DFT results

Q³ α-cristobalite SiO<sub>2</sub>(101) surface (4.9 SiOH nm⁻²), band of the antisymmetric C-H stretch of CH3 bonded to N (the lower in wavenumber of 2 such; 6 modes per cell) at the reacting site after the step O-Mo(NMe2)3* → O-MoH(NMe2)2* + MeN=CH2 (earlier: Mo(NMe2)4 binds at O-H and loses NMe2 as HNMe2), 1.6 nm² cell | rev-vdW-DF2 (remark: not checked against measurements; the product may have lower forms) | IR intensity per cell with the field normal to the surface 30 km/mol